| Compound | Space group | Case | Method | Remark | Result |
|---|---|---|---|---|---|
| tetragonal Au₂YBa | P4/mmm | - | DFT (PBEsol) | doubtful | density of states within about 0.2 eV of the Fermi level 0.761 states/eV per atom |
| A15 PtCr₃ | - | - | DFT-LDA | - | density of states within about 0.2 eV of the Fermi level 1.436 states/eV per atom |
| Sc2Ni2Si | Immm | - | MS1 | - | density of states within about 0.2 eV of the Fermi level 0.744 states/eV per atom |
| cubic Au₂Sb | Fm3̄m | - | DFT (r2SCAN) | - | density of states within about 0.2 eV of the Fermi level 0.339 states/eV per atom; mean Fermi velocity 9.001 10⁵ m/s |
| monoclinic Mo₅Sc | C2/m | at 12 GPa | DFT (PBEsol) | - | density of states within about 0.2 eV of the Fermi level 0.640 states/eV per atom |
| Mg2Pt6B | Fm-3m | - | hybrid DFT (HSE06) | - | density of states within about 0.2 eV of the Fermi level 0.412 states/eV per atom; shear modulus (Hill average) 62.17 GPa; Young's modulus (Hill average) 169.2 GPa; elastic constant C11 266.2 GPa; elastic constant C12 171.5 GPa; elastic constant C44 74.58 GPa |
| alpha-titanium | P6₃/mmc | +3% shear strain between [11-20] and [1-100] | WC | - | density of states within about 0.2 eV of the Fermi level 1.194 states/eV per atom; mean Fermi velocity 2.612 10⁵ m/s |
| tetragonal TaLaGe | P4/nmm | - | r2SCAN+SOC | - | density of states within about 0.2 eV of the Fermi level 0.660 states/eV per atom |
| monoclinic MnAgO₂ | C2/m | +2% biaxial strain in the (100) plane | DFT-LDA | not the ground state | density of states within about 0.2 eV of the Fermi level 0.275 states/eV per atom; mean Fermi velocity 2.070 10⁵ m/s; spin polarisation near the Fermi level 14.97 %; largest spin moment on one atom 3.551 μB |
| hexagonal GaTi₄C₂Se | P6̄m2 | - | DFT (PBEsol) | - | density of states within about 0.2 eV of the Fermi level 0.265 states/eV per atom; shear modulus (Hill average) 124.3 GPa; Young's modulus (Hill average) 296.0 GPa; elastic constant C11 328.3 GPa; elastic constant C12 74.56 GPa; elastic constant C13 82.67 GPa |
| tetragonal AlCo₂FeC | P4/mmm | +2% biaxial strain in the (100) plane | revTPSS | - | density of states within about 0.2 eV of the Fermi level 0.566 states/eV per atom; spin polarisation near the Fermi level 7.18 %; largest spin moment on one atom 0.717 μB |
| IrNiGe2 | Pmc21 | - | hybrid DFT (HSE06) | - | density of states within about 0.2 eV of the Fermi level 0.207 states/eV per atom |
| orthorhombic MoMn₃ | Immm | -2.4% biaxial strain in the (001) plane | TM | - | density of states within about 0.2 eV of the Fermi level 1.147 states/eV per atom; mean Fermi velocity 2.646 10⁵ m/s; spin polarisation near the Fermi level 46.54 %; largest spin moment on one atom 1.718 μB |
| tetragonal ZnAg₃Sc₂Mg₂ | P4̄m2 | - | DFT (r2SCAN) | - | density of states within about 0.2 eV of the Fermi level 0.589 states/eV per atom |
| tetragonal BiZrSc | I4/mmm | - | DFT (PBEsol) | - | density of states within about 0.2 eV of the Fermi level 0.997 states/eV per atom; shear modulus (Hill average) 32.91 GPa; Young's modulus (Hill average) 87.10 GPa; elastic constant C11 107.5 GPa; elastic constant C12 76.24 GPa; elastic constant C13 53.76 GPa |
| monoclinic TiSn₂Se₄Te₂ | C2/m | at 3 GPa | optB86b-vdW | - | density of states within about 0.2 eV of the Fermi level 0.416 states/eV per atom |
| tetragonal Zn₂TiSi | P4/mmm | -1% biaxial strain in the (001) plane | DFT-LDA | - | density of states within about 0.2 eV of the Fermi level 0.298 states/eV per atom; mean Fermi velocity 6.259 10⁵ m/s; energy relative to the unstrained cell 2.524 meV/atom; mean in-plane stress, positive in tension -3.081 GPa |
| hexagonal ZnLaSi | P6̄m2 | +3% biaxial strain in the (0001) plane, other dimensions held | r2SCAN+rVV10 | - | density of states within about 0.2 eV of the Fermi level 0.614 states/eV per atom; mean Fermi velocity 3.711 10⁵ m/s; energy relative to the unstrained cell 26.72 meV/atom; mean in-plane stress, positive in tension 6.121 GPa |
| tetragonal SnZrHf | I4mm | - | hybrid DFT (HSE06) | - | density of states within about 0.2 eV of the Fermi level 0.361 states/eV per atom; mean Fermi velocity 3.609 10⁵ m/s |
| rhombohedral InHgSbSe | R3m | on the lattice of HgInAsSe | DFT (r2SCAN) | - | density of states within about 0.2 eV of the Fermi level 0.029 states/eV per atom |
| trigonal PdKS₆Br | P312 | - | optB88-vdW | doubtful: it relaxed to a cell whose proportions differ from the given one's by over 8% | density of states within about 0.2 eV of the Fermi level 1.001 states/eV per atom |
| tetragonal ZnCuSr₂O₄ | P4/mmm | - | optB88-vdW | - | density of states within about 0.2 eV of the Fermi level 0.085 states/eV per atom |
| orthorhombic SnNbTi₂ | Ama2 | - | WC | - | density of states within about 0.2 eV of the Fermi level 1.599 states/eV per atom |
| ScHfAl4 | F-43m | - | DFT-LDA | - | density of states within about 0.2 eV of the Fermi level 0.355 states/eV per atom |